First-principles data

LDA gives a neutral $\mathrm{V_{Y}}$ center (site 1 of 2) in ordered YSc$_{1.5}$In$_{0.5}$N$_{3}$ (Pm, #6) (24-atom host supercell, chemical potentials taken from the elemental phases) (remark: doubtful: it includes the strain energy of another functional's geometry) a formation energy of 9.84 eV.
MS-B86bl predicts that a neutral $\mathrm{V_{Hf}}$ center (site 1 of 2) in Hf$_{2}$Ta$_{5}$MoC$_{6}$ (P1, #1) (28-atom host supercell, chemical potentials taken from the elemental phases) (remark: doubtful: it includes the strain energy of another functional's geometry) has a formation energy of 4.71 eV.
PET-OMat-S (machine-learned potential) predicts that a neutral B interstitial in Mg5Pt6Ni (Immm) (36-atom cell, from the pure elements) has a formation energy of -0.50 eV.
SevenNet-0 (machine-learned potential) predicts that a neutral $\mathrm{O_{i}}$ center in Ba$_{6}$GaSb$_{2}$ (P31m, #157) (27-atom host supercell, chemical potentials taken from the elemental phases) has a formation energy of -4.24 eV.
r²SCAN+SOC gives a neutral $\mathrm{H_{i}}$ center in Au$_{8}$Cu$_{3}$ (C2/m, #12) (33-atom supercell, Cu-rich conditions) (remark: doubtful: it includes the strain energy of another functional's geometry) a formation energy of 0.69 eV.
optB86b-vdW predicts that a neutral S-on-Te antisite (next to 3 Hf) in HfSnS3Te (Cm) (24-atom cell, from the pure elements) (remark: doubtful: it includes the strain energy of another functional's geometry) has a formation energy of -1.27 eV.
rev-vdW-DF2 predicts that a neutral $\mathrm{S_{Se}}$ center in ordered WS$_{0.5}$Se$_{0.5}$Te (P3m1, #156) (24-atom host supercell, chemical potentials taken from the elemental phases) has a formation energy of -0.52 eV.
mBEEF gives a neutral $\mathrm{Nb_{i}}$ center in NbTe$_{5}$ (Cmcm, #63) (36-atom supercell, Nb-rich conditions) (remark: doubtful: it includes the strain energy of another functional's geometry) a formation energy of -0.24 eV.
PBEsol gives a neutral $\mathrm{V_{Si}}$ center in langasite Ba$_{3}$Fe$_{3}$Si$_{2}$TaO$_{14}$ (46-atom host supercell, chemical potentials taken from the elemental phases) (remark: not the ground state) a formation energy of 10.01 eV.
r2SCAN gives a neutral $\mathrm{Ge_{As}}$ center in BeCdGe$_{2}$As$_{4}$ (I-4, #82) (32-atom host supercell, chemical potentials taken from the elemental phases) a formation energy of 1.06 eV.
PET-OMAD-S (machine-learned potential) gives a neutral $\mathrm{Cu_{Ga}}$ center in CaPtCuGa$_{2}$ (I-4m2, #119) (25-atom host supercell, chemical potentials taken from the elemental phases) a formation energy of 0.91 eV.
HSE06 gives a neutral $\mathrm{V_{Cd}}$ center (site 2 of 3) in ordered Cd$_{0.75}$Hg$_{0.25}$Se$_{0.75}$Te$_{0.25}$ (P3m1, #156) (32-atom host supercell, chemical potentials taken from the elemental phases) (remark: doubtful: it includes the strain energy of another functional's geometry) a formation energy of 3.72 eV.